Formula  Case  Theory  Remark  Lower bound on the orders of magnitude by which uptake is faster on Cu(111) than on Al$_{2}$O$_{3}$ at 150 °C  Upper limit of log10 of the uptake rate on Cu(111) over that on Al$_{2}$O$_{3}$ at 150 °C
Cu(111) (clean) vs. a-Al$_{2}$O$_{3}$ (7.2 OH nm⁻²)  initial uptake of isopropoxodimethylaluminium after the inhibitor acetic acid (100 Pa; a layer with a one-molecule gap in each cell wherever it stays), precursor pressure of 10 Pa  transition-state theory on optB88-vdW//r²SCAN+rVV10 (no better than guessing on published processes)  r2SCAN+rVV10 missed its lab check on sticking probabilities; first steps on ideal surfaces, not a film's selectivity; one patch of a glass that a learned potential made; the limits are for a further step that takes 1 s or no time; the slab has a lower form; this approach missed its lab check on selectivity; uptake on Al2O3 may be too low; uptake on Cu(111) may be too low  0.0  6.4